## tetragonal Pt4Ge (#129)
DFT (r2SCAN) results
net magnetization: 0.00 Bohr magnetons per atom

## orthorhombic SnCr2Te5 (#63)
r²SCAN+rVV10 results
net magnetization: 0.65 Bohr magnetons per atom

## orthorhombic iron(II,III) oxide (Fe3O4) (#51)
r²SCANh results
formation enthalpy: -1.73 eV/atom
observed: Fe3O4 (magnetite, Fd-3m): formation enthalpy -1117.1 kJ/mol (298 K)

## tetragonal Ti3Mn2N3 (#139)
DFT (r2SCAN) results
net magnetization: 0.00 Bohr magnetons per atom

## orthorhombic SnScCuS3 (#36)
r²SCAN+rVV10 results
formation enthalpy: -1.15 eV/atom

## tetragonal B2S (#141)
DFT (r2SCAN) results
cell volume per atom: 10.2 Å³ per atom

## rhombohedral MnMgO2 (#166)
r²SCAN+U results
shear modulus of elasticity: 94 GPa
tensile modulus: 236 GPa

## Y4SbO4I (C2/m), (201) surface
DFT (r2SCAN) results
remark: perhaps lowered by a distortion
surface energy σ: 0.73 J/m²

## triclinic LiAl(SO3)2·10H2O (#1)
r²SCAN+rVV10 results
cell volume per atom: 7.8 Å³ per atom

## orthorhombic ZnBa2Se3 (#62), ISPIN = 1
DFT (r2SCAN) results
ρ: 5.29 g cm⁻³
cohesive energy (E_coh): 4.07 eV/atom

## monoclinic Nb3U (#10)
DFT (r2SCAN) results
remark: the magnetic order is undecided
net magnetization: 0.05 Bohr magnetons per atom

## tetragonal WRu2O6 (#136)
r²SCAN+U results
shear modulus of elasticity: 97 GPa
tensile modulus: 260 GPa

## monoclinic GaCuO3 (#14)
DFT (r2SCAN) results
calculated energy gap: 0.74 eV

## tetragonal RuMoSmSi2 (#119), (116) face
DFT-PBEsol results
surface energy σ: 1.79 J/m²

## Th3SbAs3 (P213)
r²SCAN+rVV10 results
formation enthalpy: -1.41 eV/atom

## tetragonal Co2La2GeSi (#99), double counting: fixed, kelvin: 600
PBEsol+DMFT at 600 K with a fixed double counting results
DMFT magnetic-ion character of the band-edge states (lesser of the two edge values, 0 if there is no gap or a broad band defines it): 0.00 %

## cubic AlIrHfMg (#216)
DFT (r2SCAN) results
formation enthalpy: -0.72 eV/atom

## orthorhombic InCoV4CaSi (#51)
DFT (r2SCAN) results
formation enthalpy: -0.40 eV/atom

## triclinic Hf2ON2 (#1)
hybrid DFT (HSE06) results
cell volume per atom: 12.7 Å³ per atom

## orthorhombic TiAsO3 (#25)
r²SCAN+U+rVV10 results
calculated energy gap: 0.00 eV

## monoclinic MoNbCa2O6 (#14)
DFT (r2SCAN) results
ρ: 5.00 g cm⁻³
energy relative to the most stable decomposition products: 26 meV per atom
cohesive energy (E_coh): 6.23 eV/atom

## trigonal Hf3Eu3Sb4 (#162)
DFT (r2SCAN) results
formation enthalpy: -0.76 eV/atom

## tetragonal Ni4SrSi (#129)
DFT (r2SCAN) results
cell volume per atom: 16.6 Å³ per atom

## GaSi3 (P-3)
DFT (r2SCAN) results
formation enthalpy: 0.03 eV/atom

## tetragonal AgPd4Mn (#123), (111) face
DFT (r2SCAN) results
surface energy σ: 1.59 J/m²

## monoclinic W2BaO7 (#15)
DFT (r2SCAN) results
ρ: 7.07 g cm⁻³
energy relative to the most stable decomposition products: 12 meV per atom
cohesive energy (E_coh): 6.42 eV/atom

## Sr3PbPo3Te (Pm-3m)
r²SCAN+rVV10 results
cell volume per atom: 38.2 Å³ per atom

## rhombohedral Cr3TiEuAs5 (#160)
DFT (r2SCAN) results
calculated energy gap: 0.00 eV

## orthorhombic PdCo4Mn3 (#38)
DFT (r2SCAN) results
cell volume per atom: 12.6 Å³ per atom

## orthorhombic BiNi2 (#51)
r²SCAN+rVV10 results
cell volume per atom: 19.2 Å³ per atom

## orthorhombic MoInMgO4 (#74), start: HSE06
spin-polarised G₀W₀@HSE06 (with r²SCAN+U's spin-orbit coupling added) results
Eg (HSE06+G0W0+SOC): 2.19 eV
splitting between majority- and minority-spin CBMs (HSE06-based G0W0, SOC included): 0.00 eV
separation between the CBM and the lowest empty d state in spin-orbit-corrected one-shot GW starting from HSE06: 1.92 eV

## brookite titanium dioxide
DFT (r2SCAN) results
net magnetization: 0.00 Bohr magnetons per atom